Calculated properties

CaF2 (space group Pnma) by DFT-r2SCAN => mean electron mass 0.67 m_e
orthorhombic Ni₂MoB₄ (space group Immm) by DFT-r2SCAN => quadrupole coupling size (Ni) 20.3 MHz, highest NQR line (Ni) 11.0 MHz
Sc6ZnGa5 (space group Cmmm) by DFT-r2SCAN => absorption of a small sphere in water (400 to 700 nm) 13 μm²/μm³, absorption of a small sphere in water (700 to 1350 nm) 3.0 μm²/μm³
cubic Zn₃MgSe₄ (space group P4̄3m) by DFT-r2SCAN => elastic constant (C11) 81.6 GPa, elastic constant (C12) 50.0 GPa, elastic constant (C44) 35.4 GPa
orthorhombic RuScB₄ (space group Cmmm) by DFT-r2SCAN => field gradient Vzz (Sc) 1.17 ×10²¹ V/m², field gradient's asymmetry (Sc) 0.43, quadrupole coupling size (Sc) 6.23 MHz, highest NQR line (Sc) 1.31 MHz, field gradient Vzz (Ru) 2.62 ×10²¹ V/m², field gradient's asymmetry (Ru) 0.26
orthorhombic ZnRh₂Ca₂ (space group Immm) by DFT-r2SCAN => elastic constant (C11) 127 GPa, elastic constant (C12) 98.9 GPa, elastic constant (C13) 40.6 GPa, elastic constant (C22) 144 GPa, elastic constant (C23) 45.1 GPa, elastic constant (C33) 116 GPa
monoclinic PtLaCaGe₂ (space group C2/m) by DFT-r2SCAN => plasma frequency 2.56 eV, rms Fermi velocity 3.71 ×10⁵ m/s, resistivity times mean free path 30.0 ×10⁻¹⁶ Ω m², lowest plasma frequency 1.61 eV, highest plasma frequency 3.40 eV, resistivity times mean free path along best axis 18.3 ×10⁻¹⁶ Ω m²
cubic Al₂Ir₆B (space group Fm3̄m) by DFT-r2SCAN => field gradient Vzz (Al) 0.00 ×10²¹ V/m², field gradient Vzz (B) 0.00 ×10²¹ V/m²
monoclinic Y₄SbAsTe₂ (space group P2/m) by r²SCAN+rVV10 => resistivity times mean free path along worst axis 27.7 ×10⁻¹⁶ Ω m²
hexagonal PtIrCo₆ (space group P6̄m2) by DFT-r2SCAN => resistivity times mean free path along worst axis 11.6 ×10⁻¹⁶ Ω m², spin polarisation of current 45 %
Ti3Ni2IrAl3 (space group P-62m) by DFT-r2SCAN => field gradient Vzz (Ti) -1.39 ×10²¹ V/m², field gradient's asymmetry (Ti) 0.55, quadrupole coupling size (Ti) 8.33 MHz, highest NQR line (Ti) 1.73 MHz, field gradient Vzz (Ni) 3.99 ×10²¹ V/m², field gradient's asymmetry (Ni) 0.00
monoclinic PdY₆P₂Se₃ (space group C2/m) by DFT-r2SCAN => absorption of a small sphere in water (400 to 700 nm) 16 μm²/μm³, absorption of a small sphere in water (700 to 1350 nm) 16 μm²/μm³
tetragonal Al₂Ba₂NaH₁₁ (space group I4/mmm) by DFT-r2SCAN => r2SCAN gap without the coupling 3.06 eV
LaY3 (space group P-6m2) by DFT-r2SCAN => permittivity at 633 nm (ε1) -4.4, permittivity at 633 nm (ε2) 23
orthorhombic Ga₄Pd₅Sr₂ (space group Fmmm) by DFT-r2SCAN => states at the Fermi level per eV per atom of its element (Sr 4d) 0.27, states at the Fermi level per eV per atom of its element (Pd 4d) 0.22, states at the Fermi level per eV per atom of its element (Ga 4s) 0.060, states at the Fermi level per eV per atom of its element (Ga 4p) 0.51
orthorhombic Al₅Rh₆Ti (space group Cmmm) by DFT-r2SCAN => volume 13.5 Å³/atom